{"formula": "amorphous InGaZnO₄", "case": "O atom (bonded to 3 In at 2.05 to 2.09 Å), undefected host, quenched structure no. 2", "xc": "r2SCAN with semicore states", "remark": "such values missed their lab check; a learned potential made the glass", "nuclear quadrupole coupling constant C_Q of ¹⁷O [MHz]": 4.95}
{"formula": "InF₃ (011̄2)", "case": "reaction In* + 3 F* + 2 Ga(NMe2)3(g) → In vacancy + InF(NMe2)2(g) + 2 GaF(NMe2)2(g) at a top In atom (originally bonded to 6 F), surface area of 1.17 nm² per cell", "xc": "RPBE//r2SCAN+rVV10", "remark": "r2SCAN+rVV10 missed its lab check on which materials etch", "energy change of the overall reaction per etched atom [eV]": 2.65}